SiO2(101) (α-cristobalite, 4.9 single silanols/nm²), loss peak (mostly the O-H stretch of weakly hydrogen-bonded OH bonded to Si; the higher in wavenumber of 2 such) in the infrared difference spectrum (after less before, reacting groups only, field normal to the surface, 20 cm-1 line width) of the step O-H* + Hf(MeCp)2Me(OMe) → O-Hf(MeCp)Me(OMe)* + MeCpH, cell covering 1.6 square nanometres by r2SCAN+rVV10 (remark: not checked against measurements; the product may have lower forms) -> IR intensity loss per cell (equivalent single line of the same peak height) 8.9 km/mol